Calculated properties

Task: estimate the r²SCAN+D3(BJ) result for Hg substituting for In (site 3 of 6) in a sheet of In6Ga2TeSe7 (1 in 12).
Answer: ionization potential 5.90 eV

Task: estimate the TM result for a two-dimensional (2D) nanosheet of cadmium manganese bromide CdMn₂Br₆ [C2/m, #12] (2-layer slab).
Answer: electron affinity 4.15 eV

Task: estimate the r²SCAN+SOC result for Pb_Ge in copper germanium telluride (Cu₂GeTe₃) [Cm, #8] (1/5 substitution) (remark: doubtful: it includes the strain energy of another functional's geometry).
Answer: substitution energy 0.00 eV

Q: What does EAM (force field) give for the Pt-Pd-Au compound PtPd₆Au₂ [C2/m, #12]?
A: The shear modulus (Hill average) is 45.14 GPa, the Young's modulus (Hill average) is 125.0 GPa, the Poisson's ratio (Hill average) is 0.385, the longitudinal speed of sound in a polycrystal is 4.024 km/s, the transverse speed of sound in a polycrystal is 1.740 km/s and the elastic Debye temperature is 236.3 K.

Q: What does HSE06 give for the Pb₃Sn₂SeTe₄ (110) surface [I4/mmm, #139] (d_slab = 9.5 Å)?
A: The surface energy is 0.21 J/m².

Q: What does PBEsol give for the hafnium titanium germanide Hf₂TiGe₂ [P4/mbm, #127]?
A: The density of states within about 0.4 eV of the Fermi level is 0.775 states/eV per atom, the shear modulus (Hill average) is 94.35 GPa, the Young's modulus (Hill average) is 232.8 GPa, the elastic constant C11 is 267.1 GPa, the elastic constant C12 is 77.26 GPa and the elastic constant C13 is 99.56 GPa.

Task: estimate the r²SCAN+D3(BJ) result for neutral Vac_In in InAl₂NP₂ [Imm2, #44] (supercell of 30 atoms).
Answer: net spin moment of the cell 1 μB and largest spin moment on one atom 0.314 μB

Task: estimate the r2SCAN result for Mo_Ta in Hf-Ta-Ag compound HfTaAg [P4/nmm, #129] (1/8 substitution).
Answer: density of states within about 0.4 eV of the Fermi level 0.755 states/eV per atom

Q: What does HSE06 give for a sheet of HfTiSSe3?
A: The computed widest gap near the Fermi level is 0.671 eV and the computed gap between filled and empty levels is 0.671 eV.

Task: estimate the revTPSS result for the pyrite-type GeN₂ (001) surface [Pa3̄, #205] (d_slab = 7.0 Å).
Answer: electron affinity 3.68 eV

Task: estimate the r²SCAN+D3(BJ) result for a sheet of 1T-TaS2 [P-3m1] (3 layers).
Answer: density of states within about 0.2 eV of the Fermi level 0.515 states/eV per atom

Task: estimate the r²SCAN+rVV10 result for the (11-20) surface of Ti3NiS6 [R-3] (8.6 Å film).
Answer: work function 5.50 eV

Q: What does HSE06 give for a film, in (112̄0) orientation, of palladium diselenide (PdSe₂) (around 8 angstroms thick, outermost palladium swapped out for tin) (remark: doubtful)?
A: The work function is 4.31 eV.

Q: What does r2SCAN give for the hafnium zirconium oxide HfZrO [P3m1, #156]?
A: The lattice constant a is 3.233 Å and the lattice constant c is 5.174 Å.

Q: What does LDA give for the (110) surface plane of La-Y-Al compound LaYAl₂ [P4/mmm, #123] (d_slab = 15.5 Å)?
A: The work function is 3.27 eV.

Q: What does mTASK give for a two-dimensional (2D) nanosheet of Bi₂O₂BrI [P4mm, #99] (2-layer slab) (remark: doubtful)?
A: The electron affinity is 4.26 eV.

Task: estimate the B3PW91 result for O_Cl in Ba₂NCl [R3̄m, #166] (dopant: O, 25%).
Answer: computed gap between filled and empty levels 1.624 eV and net spin moment of the cell 1 μB

Task: estimate the r²SCAN+rVV10 result for Al substituting for In (site 3 of 4) in In4Ga3As7 [Cm] (1 in 12).
Answer: computed widest gap near the Fermi level 0.388 eV and computed gap between filled and empty levels 0.388 eV

Q: What does HISS give for the (100) surface plane of zirconium nickel silicide ZrNiSi₂ [Cmcm, #63] (d_slab = 9.2 Å)?
A: The work function is 4.40 eV.

Task: estimate the r2SCAN result for the Ga₃BNAs₃ (010) surface [Cm, #8] (d_slab = 9.1 Å).
Answer: ionization potential 5.11 eV

Q: What does r²SCAN+D3(BJ) give for neutral I_Bi in YBiO₂I₂ [P4mm, #99] (supercell of 24 atoms)?
A: The mean outward shift of the defect site's first shell of neighbours is 0.226 Å and the largest shift of a host atom is 0.226 Å.

Task: estimate the r²SCAN+D3(BJ) result for the (101̄0) surface plane of Mo-Zn compound Mo₂Zn [P3̄m1, #164] (d_slab = 19.1 Å).
Answer: surface energy 3.65 J/m²

Task: estimate the r2SCAN result for inverse Heusler Fe₂CoAl (remark: doubtful).
Answer: shear modulus (Hill average) 58.67 GPa, Young's modulus (Hill average) 157.3 GPa, elastic constant C11 187.2 GPa, elastic constant C12 153.5 GPa, elastic constant C44 125.8 GPa and Poisson's ratio (Hill average) 0.341

Q: What does PET-OMAD-S (machine-learned potential) give for Pb substituting for Bi in PtPdAuBi [F-43m] (1 in 8)?
A: The substitution energy is 0.06 eV.

Task: estimate the RPA@r²SCAN result for Hf3ZrS8 [Cm].
Answer: energy of formation -1.83 eV per atom

Q: What does r2SCAN give for the Rb₂CdCl₂Br₂ (001) surface [I4/mmm, #139] (d_slab = 8.4 Å)?
A: The ionization potential is 6.22 eV.

Q: What does LDA give for ScTi4Ir5 [P4/mmm] (remark: doubtful: it includes the strain energy of another functional's geometry)?
A: The energy of formation is -0.90 eV per atom.

Q: What does r²SCAN+SOC give for neutral Vac_Zr in a sheet of zirconium monochloride (ZrCl) (supercell of 36 atoms) (remark: doubtful)?
A: The work function is 4.62 eV.

Q: What does HSEsol give for KInS [Cmcm]?
A: The computed gap between filled and empty levels is 0.172 eV.

Task: estimate the PET-OMat-S (machine-learned potential) result for the Fe-Pt-Ni compound Fe₂Pt₄Ni₃ [C2/m, #12].
Answer: bulk modulus 204 GPa

Q: What does PBEsol give for neutral Vac_Fe in Fe-Co compound FeCo₃ [R3̄m, #166] (Fe-rich limit, 36-atom supercell)?
A: The defect formation energy is 1.87 eV.

Task: estimate the r²SCAN+D3(BJ)-ATM result for the (100) surface of YIrPtSi2 [P4/nmm] (6.1 Å film).
Answer: density of states within about 0.2 eV of the Fermi level 0.769 states/eV per atom